First-principles data

formula, symmetry, functional, bulk modulus [GPa]
ordered Ta₁.₅Nb₂.₅N₃, No. 38, PET-OMat-S (machine-learned potential), 275